{"formula": "non-crystalline Ge24Sb19Se44S13", "xc": "r2SCAN+rVV10", "remark": "a learned potential made the glass", "average Born effective charge of Ge [e]": 2.33, "average Born effective charge of S [e]": -1.88, "average Born effective charge of Sb [e]": 2.38, "average Born effective charge of Se [e]": -1.71}
{"formula": "non-crystalline (In2O3)0.664(Al2O3)0.206(ZnO)0.131", "xc": "r2SCAN+rVV10", "remark": "a learned potential made the glass", "average Born effective charge of Al [e]": 2.80, "average Born effective charge of In [e]": 3.23, "average Born effective charge of O [e]": -2.09, "average Born effective charge of Zn [e]": 2.10}
{"formula": "non-crystalline Ge28Sb19Te26Se27", "xc": "r2SCAN+rVV10", "remark": "a learned potential made the glass", "average Born effective charge of Ge [e]": 2.29, "average Born effective charge of Sb [e]": 2.69, "average Born effective charge of Se [e]": -2.32, "average Born effective charge of Te [e]": -1.98}
{"formula": "non-crystalline Ge8Sb39Te53", "xc": "r2SCAN+rVV10", "remark": "a learned potential made the glass", "average Born effective charge of Ge [e]": 2.33, "average Born effective charge of Sb [e]": 2.83, "average Born effective charge of Te [e]": -2.44}
{"formula": "amorphous Si80B20 oxynitride with 72% N", "xc": "r2SCAN+rVV10", "remark": "a learned potential made the glass", "average Born effective charge of B [e]": 2.07, "average Born effective charge of N [e]": -2.25, "average Born effective charge of O [e]": -1.93, "average Born effective charge of Si [e]": 3.26}
{"formula": "non-crystalline (Ta2O5)0.508(SiO2)0.387(La2O3)0.105", "xc": "r2SCAN+rVV10", "remark": "a learned potential made the glass", "average Born effective charge of La [e]": 4.40, "average Born effective charge of O [e]": -2.29, "average Born effective charge of Si [e]": 3.69, "average Born effective charge of Ta [e]": 5.89}
{"formula": "amorphous Zn54Ge30Mg9Ga7 oxide", "xc": "r2SCAN+rVV10", "remark": "a learned potential made the glass", "average Born effective charge of Ga [e]": 2.90, "average Born effective charge of Ge [e]": 3.35, "average Born effective charge of Mg [e]": 2.11, "average Born effective charge of O [e]": -1.91, "average Born effective charge of Zn [e]": 2.14}
{"formula": "non-crystalline (SiO2)0.72(B2O3)0.143(ZnO)0.137", "xc": "r2SCAN+rVV10", "remark": "a learned potential made the glass; the cells have voids", "average Born effective charge of B [e]": 2.25, "average Born effective charge of O [e]": -1.61, "average Born effective charge of Si [e]": 3.23, "average Born effective charge of Zn [e]": 1.86}
{"formula": "non-crystalline P5Te25Se70", "xc": "r2SCAN+rVV10", "remark": "a learned potential made the glass", "average Born effective charge of P [e]": 2.01, "average Born effective charge of Se [e]": -0.53, "average Born effective charge of Te [e]": 1.10}
{"formula": "amorphous Ti91Si9 oxide", "xc": "r2SCAN+rVV10", "remark": "a learned potential made the glass", "average Born effective charge of O [e]": -2.58, "average Born effective charge of Si [e]": 4.03, "average Born effective charge of Ti [e]": 5.27}
{"formula": "non-crystalline (SnO2)0.86(In2O3)0.075(SiO2)0.065", "xc": "r2SCAN+rVV10", "remark": "a learned potential made the glass", "average Born effective charge of In [e]": 3.39, "average Born effective charge of O [e]": -2.05, "average Born effective charge of Si [e]": 3.45, "average Born effective charge of Sn [e]": 4.08}
{"formula": "non-crystalline (Al2O3)0.379(CaO)0.359(SiO2)0.262", "xc": "r2SCAN+rVV10", "remark": "a learned potential made the glass", "average Born effective charge of Al [e]": 2.65, "average Born effective charge of Ca [e]": 2.36, "average Born effective charge of O [e]": -1.81, "average Born effective charge of Si [e]": 3.08}
{"formula": "non-crystalline Y0.37Si0.33Al0.3O1.317N0.232", "xc": "r2SCAN+rVV10", "remark": "a learned potential made the glass", "average Born effective charge of Al [e]": 2.71, "average Born effective charge of N [e]": -2.31, "average Born effective charge of O [e]": -2.03, "average Born effective charge of Si [e]": 3.14, "average Born effective charge of Y [e]": 3.66}
{"formula": "amorphous Sn56In39Si5 oxide", "xc": "r2SCAN+rVV10", "remark": "a learned potential made the glass", "average Born effective charge of In [e]": 3.36, "average Born effective charge of O [e]": -2.08, "average Born effective charge of Si [e]": 3.37, "average Born effective charge of Sn [e]": 4.06}
{"formula": "non-crystalline Ge29Si30Se22S19", "xc": "r2SCAN+rVV10", "remark": "a learned potential made the glass", "average Born effective charge of Ge [e]": 0.89, "average Born effective charge of S [e]": -1.78, "average Born effective charge of Se [e]": -1.53, "average Born effective charge of Si [e]": 1.44}
{"formula": "an amorphous solid of 63.3% In2O3, 13.0% SnO2, 23.7% ZnO by moles", "xc": "r2SCAN+rVV10", "remark": "a learned potential made the glass", "average Born effective charge of In [e]": 3.27, "average Born effective charge of O [e]": -2.16, "average Born effective charge of Sn [e]": 4.03, "average Born effective charge of Zn [e]": 2.16}
{"formula": "non-crystalline Si36C43H21 (at.%, mass density 2.476 g cm⁻³)", "xc": "r2SCAN+rVV10", "remark": "a learned potential made the glass", "average Born effective charge of C [e]": -2.07, "average Born effective charge of H [e]": -0.13, "average Born effective charge of Si [e]": 2.56}
{"formula": "non-crystalline Al0.8Hf0.2O0.64N0.64", "xc": "r2SCAN+rVV10", "remark": "a learned potential made the glass", "average Born effective charge of Al [e]": 2.73, "average Born effective charge of Hf [e]": 4.40, "average Born effective charge of N [e]": -2.56, "average Born effective charge of O [e]": -2.20}
{"formula": "non-crystalline (HfO2)0.456(ZrO2)0.433(Al2O3)0.111", "xc": "r2SCAN+rVV10", "remark": "a learned potential made the glass", "average Born effective charge of Al [e]": 3.04, "average Born effective charge of Hf [e]": 4.97, "average Born effective charge of O [e]": -2.42, "average Born effective charge of Zr [e]": 5.03}
{"formula": "non-crystalline (In2O3)0.351(SnO2)0.649", "xc": "r2SCAN+rVV10", "remark": "a learned potential made the glass", "average Born effective charge of In [e]": 3.34, "average Born effective charge of O [e]": -2.11, "average Born effective charge of Sn [e]": 4.05}
{"formula": "amorphous Ga43Sn42Zn9Al6 oxide", "xc": "r2SCAN+rVV10", "remark": "a learned potential made the glass", "average Born effective charge of Al [e]": 3.00, "average Born effective charge of Ga [e]": 3.02, "average Born effective charge of O [e]": -2.02, "average Born effective charge of Sn [e]": 4.02, "average Born effective charge of Zn [e]": 2.19}
{"formula": "amorphous Si37Y34Hf29 oxide", "xc": "r2SCAN+rVV10", "remark": "a learned potential made the glass", "average Born effective charge of Hf [e]": 4.64, "average Born effective charge of O [e]": -2.10, "average Born effective charge of Si [e]": 3.25, "average Born effective charge of Y [e]": 3.79}
{"formula": "non-crystalline Si48Te52", "xc": "r2SCAN+rVV10", "remark": "a learned potential made the glass", "average Born effective charge of Si [e]": 1.01, "average Born effective charge of Te [e]": -0.93}
{"formula": "non-crystalline (SnO2)0.377(In2O3)0.182(ZrO2)0.325(Ga2O3)0.117", "xc": "r2SCAN+rVV10", "remark": "a learned potential made the glass", "average Born effective charge of Ga [e]": 3.09, "average Born effective charge of In [e]": 3.36, "average Born effective charge of O [e]": -2.22, "average Born effective charge of Sn [e]": 4.12, "average Born effective charge of Zr [e]": 4.93}
{"formula": "non-crystalline As23Sb34Se43", "xc": "r2SCAN+rVV10", "remark": "a learned potential made the glass", "average Born effective charge of As [e]": 0.12, "average Born effective charge of Sb [e]": 2.70, "average Born effective charge of Se [e]": -2.14}
{"formula": "non-crystalline (In2O3)0.527(SnO2)0.29(WO3)0.107(MgO)0.076", "xc": "r2SCAN+rVV10", "remark": "a learned potential made the glass", "average Born effective charge of In [e]": 3.31, "average Born effective charge of Mg [e]": 2.14, "average Born effective charge of O [e]": -2.11, "average Born effective charge of Sn [e]": 3.95, "average Born effective charge of W [e]": 5.64}
{"formula": "amorphous Sn68Al18In14 oxide", "xc": "r2SCAN+rVV10", "remark": "a learned potential made the glass", "average Born effective charge of Al [e]": 2.99, "average Born effective charge of In [e]": 3.39, "average Born effective charge of O [e]": -2.06, "average Born effective charge of Sn [e]": 4.07}
{"formula": "non-crystalline (SnO2)0.734(Al2O3)0.146(In2O3)0.12", "xc": "r2SCAN+rVV10", "remark": "a learned potential made the glass", "average Born effective charge of Al [e]": 2.96, "average Born effective charge of In [e]": 3.35, "average Born effective charge of O [e]": -2.06, "average Born effective charge of Sn [e]": 4.09}
{"formula": "non-crystalline Al0.39Si0.31Hf0.21Zr0.09O0.722N0.722", "xc": "r2SCAN+rVV10", "remark": "a learned potential made the glass", "average Born effective charge of Al [e]": 2.81, "average Born effective charge of Hf [e]": 4.57, "average Born effective charge of N [e]": -2.62, "average Born effective charge of O [e]": -2.23, "average Born effective charge of Si [e]": 3.28, "average Born effective charge of Zr [e]": 4.67}
{"formula": "non-crystalline (Nb2O5)0.515(TiO2)0.485", "xc": "r2SCAN+rVV10", "remark": "a learned potential made the glass", "average Born effective charge of Nb [e]": 6.49, "average Born effective charge of O [e]": -2.61, "average Born effective charge of Ti [e]": 5.34}
{"formula": "non-crystalline Si0.94Ca0.06O1.248N0.461", "xc": "r2SCAN+rVV10", "remark": "a learned potential made the glass; the cells have voids", "average Born effective charge of Ca [e]": 2.36, "average Born effective charge of N [e]": -2.05, "average Born effective charge of O [e]": -1.72, "average Born effective charge of Si [e]": 3.12}
{"formula": "non-crystalline (Ga2O3)0.204(In2O3)0.204(SiO2)0.408(ZnO)0.183", "xc": "r2SCAN+rVV10", "remark": "a learned potential made the glass", "average Born effective charge of Ga [e]": 2.91, "average Born effective charge of In [e]": 3.21, "average Born effective charge of O [e]": -1.89, "average Born effective charge of Si [e]": 3.28, "average Born effective charge of Zn [e]": 2.13}